{"formula": "Ta4CoC2", "sg": "Cmcm", "xc": "linear response in LDA", "largest Stoner factor": 0.78}
{"formula": "Tb2SeS", "sg": "I41/amd", "xc": "linear response in LDA", "largest Stoner factor": 0.28}
{"formula": "Sc4SbTe3", "sg": "Cmmm", "xc": "linear response in LDA", "largest Stoner factor": 0.46}
{"formula": "Y2MgCu2", "sg": "P4/mbm", "xc": "linear response in LDA", "largest Stoner factor": 0.51}
{"formula": "B1 scandium monosulphide", "xc": "linear response in LDA", "largest Stoner factor": 0.35}